Computed values

* A15 Mo₃Sn (Pm-3n): DFT (PBEsol) Poisson's ratio (Hill average) 0.296, longitudinal speed of sound in a polycrystal 6.074 km/s, transverse speed of sound in a polycrystal 3.269 km/s, elastic Debye temperature 429.0 K